Calculated properties

When beta1-Ni$_3$Si is calculated with DFT-PBE, the mean Fermi speed is 1.633 10⁵ m/s, the G$_H$ is 105.3 GPa, the isotropic Young's modulus in the Voigt–Reuss–Hill (VRH) scheme is 271.4 GPa, the elastic stiffness coefficient c$_{11}$ is 314.8 GPa, the elastic stiffness coefficient c$_{12}$ is 162.4 GPa and the elastic stiffness coefficient c$_{44}$ is 130.9 GPa. As measured, it has a Young's modulus of 139.3 GPa.

When Mn$_2$Te$_3$ (space group #148) is calculated with PET-OMat-S (machine-learned potential), the ΔH$_f$ is -0.2 eV per atom.

When Sn$_2$Zr$_2$SSe$_7$ (space group #8) is calculated with DFT (LDA) (remark: doubtful), the density of states within about 0.4 eV of the Fermi energy is 0.268 states/eV per atom.

When Pb$_2$AlPd$_3$Br$_2$ (space group #44) is calculated with rev-vdW-DF2, the longest center-to-vertex distance in the Br coordination polyhedron is 2.896 Å.